Calculated properties

RbScCl3 (space group P63/mmc) was studied in HSE, where its calculated energy band gap equals 0.00 eV.
Within GGA-PBE, BaCaTe4 (space group P4/nbm) is found to have a D_calc of 5.37 g/cm3, a formation energy with respect to competing phases of 33 meV/atom and a cohesive energy of the solid of 3.37 eV atom⁻¹.
Within r2SCAN0, F2 K1 Li1 (space group P4/nmm) is found to have an average volume per atom of 12.9 Å3/atom.
Within HSE, Th2AsON (space group I-4m2) is found to have a calculated lowest direct bandgap of 1.31 eV, a calculated band-gap energy (incl. SOC) of 1.09 eV, a D_calc of 9.72 g/cm3 and a formation energy with respect to competing phases of 13 meV/atom.
Within r²SCAN, Cs2 K1 O6 Os1 (space group Pmn2₁) is found to have an average volume per atom of 18.7 Å3/atom.
Within r²SCAN, Ca2MnCuSi2 (space group P4/nmm) is found to have an average volume per atom of 19.9 Å3/atom.
Within r²SCAN, Ba1 Sb1 (space group C2/m) is found to have a D_calc of 5.33 g/cm3, a formation energy with respect to competing phases of 55 meV/atom, a cohesive energy of the solid of 3.47 eV atom⁻¹ and a N(EF) of 0.07 per eV per atom.
Within r2SCAN+U, Mn2SnO4 (space group Imma) is found to have an average volume per atom of 12.6 Å3/atom.